Calculated properties

KYSiSe3S (P21) by HSE → density 3.653 g/cm³, mean distance to the nearest neighbour 2.457 Å, lattice constant a 6.620 Å, lattice constant b 6.796 Å, lattice constant c 8.990 Å, β of the conventional cell 107.1 °
corundum-type Ti2O3 (R-3c) by vdW-DF3-opt2 → density of states within about 0.4 eV of the Fermi level 0.582 states/eV per atom
Sr2MgIr4Sb3 (P-4m2), Sn substituting for Sb (5-fold site), 1 in 12 by r2SCAN+SOC (remark: doubtful: it includes the strain energy of another functional's geometry) → substitution energy 0.16 eV
IrAlO4 (P21/c) by HSE (remark: doubtful: it includes the strain energy of another functional's geometry) → formation energy -1.65 eV per atom
(101) Ru2Al3 surface (I4/mmm, no. 139), slab thickness = 12.0 Å by PET-MAD-S 1.6 (machine-learned potential) → surface energy 2.72 J/m²
monoclinic Ba2BiTaO6, Nb at the Bi position (Nb_Bi), substituted fraction x = 1/4 by r²SCAN (remark: doubtful) → largest spin moment on one atom 1.012 μB
SrPo (Fm-3m), (001) surface, 10.1 Å film by HSE → calculated smallest direct gap 2.480 eV
(100) NaCuZrTe3 surface (Pnma, no. 62), slab thickness = 14.7 Å by r2SCAN+D3(BJ) → ionization energy 3.58 eV